Calculated properties

Q: What does r²SCAN give for Cd substituting for Mg (next to 6 Mg, 4 Sr and 2 Zn) in SrMg4Zn (space group Pmma) (1 in 16)?
A: The density of states within about 0.4 eV of the Fermi level is 0.447 states/eV per atom.

Task: estimate the r²SCAN result for Pt2YGe (space group Pnma, no. 62).
Answer: density of states within about 0.4 eV of the Fermi level 0.339 states/eV per atom

Q: What does HSE06 give for RhPdGa (space group I4mm)?
A: The density of states within about 0.4 eV of the Fermi level is 0.410 states/eV per atom.

Q: What does r²SCAN give for a neutral indium monovacancy (V_In) in In2Sc2La2O (space group I4/mmm, no. 139) (periodic cell with 35 atoms)?
A: The density of states within about 0.4 eV of the Fermi level is 0.736 states/eV per atom.

Q: What does r2SCAN+rVV10 give for the neutral oxygen interstitial (O_i) in ZnSr4 (space group I4/mmm, no. 139) (periodic cell with 25 atoms)?
A: The density of states within about 0.4 eV of the Fermi level is 0.979 states/eV per atom.

Q: What does r²SCAN give for zinc on the cobalt site (Zn_Co) (site 1 of 2) in NiCo4Sc5 (space group P4/mmm, no. 123) (1/16 substitution)?
A: The density of states within about 0.4 eV of the Fermi level is 0.440 states/eV per atom, the spin polarisation near the Fermi level is 16.36 %, the net spin moment of the cell is 6.526 μB and the largest spin moment on one atom is 1.312 μB.

Q: What does r2SCAN+D4 give for Ag3Cl4F2 (space group Imm2, no. 44)?
A: The density of states within about 0.4 eV of the Fermi level is 0.640 states/eV per atom.

Q: What does r²SCAN give for gold on the zinc site (Au_Zn) (4-fold site) in GaZn3Pt4Sr2 (space group C222, no. 21) (1/9 substitution)?
A: The density of states within about 0.4 eV of the Fermi level is 0.307 states/eV per atom.

Q: What does LDA give for a neutral phosphorus antisite on the manganese site (P_Mn) in Ni5MnP (space group P4/mmm, no. 123) (periodic cell with 28 atoms)?
A: The density of states within about 0.4 eV of the Fermi level is 0.591 states/eV per atom, the spin polarisation near the Fermi level is 26.31 %, the net spin moment of the cell is 13.4 μB and the largest spin moment on one atom is 3.373 μB.

Q: What does r²SCAN give for sodium on the zirconium site (Na_Zr) in Ru3ZrC (space group Pm-3m, no. 221) (1/8 substitution)?
A: The density of states within about 0.4 eV of the Fermi level is 0.360 states/eV per atom.

Task: estimate the HSE06 result for CsPrZnTe3 (space group Cmcm).
Answer: density of states within about 0.4 eV of the Fermi level 0.000 states/eV per atom and largest spin moment on one atom 2.026 μB

Q: What does HSE06 give for NbVO4 (space group Cm, no. 8)?
A: The density of states within about 0.4 eV of the Fermi level is 0.066 states/eV per atom, the spin polarisation near the Fermi level is 69.94 % and the largest spin moment on one atom is 1.524 μB.

Q: What does AM05 give for Sn3FeLa (space group I4mm, no. 107)?
A: The density of states within about 0.4 eV of the Fermi level is 0.595 states/eV per atom.

Task: estimate the PBEsol result for Pb3Sc5 (space group P6_3/mcm, no. 193).
Answer: density of states within about 0.4 eV of the Fermi level 0.776 states/eV per atom

Task: estimate the PBEsol result for AgNi3Rh4 (space group P-4m2, no. 115).
Answer: density of states within about 0.4 eV of the Fermi level 1.598 states/eV per atom

Q: What does HSE06 give for RbO3 (space group P2_1/c, no. 14)?
A: The density of states within about 0.4 eV of the Fermi level is 0.504 states/eV per atom.

Q: What does r²SCAN give for the neutral carbon interstitial (C_i) in Cu2AuPd5 (space group I4/mmm, no. 139) (periodic cell with 32 atoms)?
A: The density of states within about 0.4 eV of the Fermi level is 0.706 states/eV per atom.

Q: What does r²SCAN give for Na substituting for Ca in CaMg4Au2 (space group P42/mnm) (1 in 4)?
A: The density of states within about 0.4 eV of the Fermi level is 0.359 states/eV per atom.

Task: estimate the HISS result for V substituting for Mo (next to 2 Mo, 6 Si and 4 Ta) in TiMo2TaSi4 (space group Pmm2) (1 in 8).
Answer: density of states within about 0.4 eV of the Fermi level 0.327 states/eV per atom

Task: estimate the HSE06 result for germanium on the palladium site (Ge_Pd) (site 1 of 2) in D022 Pd3Nb (space group I4/mmm, no. 139) (doped with 6.67% germanium).
Answer: density of states within about 0.4 eV of the Fermi level 0.419 states/eV per atom

Task: estimate the r²SCAN result for Fe12ZnInGe2 (space group I4/mmm).
Answer: density of states within about 0.4 eV of the Fermi level 0.532 states/eV per atom, spin polarisation near the Fermi level -31.44 %, largest spin moment on one atom 2.689 μB and energy of mixing from Fe6ZnGe and Fe6InGe in the P4/mmm structure 9.910 meV/atom

Task: estimate the r2SCAN+SOC result for a neutral scandium monovacancy (V_Sc) (12-fold site) in In3PtSc4 (space group P4/mmm, no. 123) (periodic cell with 32 atoms).
Answer: density of states within about 0.4 eV of the Fermi level 0.717 states/eV per atom

Task: estimate the PBEsol result for hafnium on the calcium site (Hf_Ca) in Ni3Fe2Ca (space group P6/mmm, no. 191) (1/6 substitution).
Answer: density of states within about 0.4 eV of the Fermi level 0.873 states/eV per atom, spin polarisation near the Fermi level -57.86 % and largest spin moment on one atom 2.661 μB

Q: What does r2SCAN+SOC give for antimony on the vanadium site (Sb_V) in L12 Rh3V (1/8 substitution)?
A: The density of states within about 0.4 eV of the Fermi level is 0.683 states/eV per atom.